[r²SCAN] WNbO4 (space group No. 65): formation energy = -2.35 eV per atom
[LDA] Janus PtSSe (space group No. 156) (remark: doubtful: it includes the strain energy of another functional's geometry): formation energy = -0.47 eV per atom